DFT results

We ran r2SCAN meta-GGA on hexagonal P2RhZr6 [P-62m] and found that its field gradient Vzz (Rh) is 17.8 ×10²¹ V/m², its field gradient's asymmetry (Rh) is 0.00, its field gradient Vzz (P) is -0.20 ×10²¹ V/m² and its field gradient's asymmetry (P) is 0.00.
We ran r2SCAN meta-GGA on triclinic O7RaSi2Ti [P-1] and found that its field gradient Vzz (Ra) is 14.2 ×10²¹ V/m², its field gradient's asymmetry (Ra) is 0.41, its field gradient Vzz (Ti) is 2.94 ×10²¹ V/m², its field gradient's asymmetry (Ti) is 0.77, its quadrupole coupling size (Ti) is 17.6 MHz and its highest NQR line (Ti) is 3.52 MHz.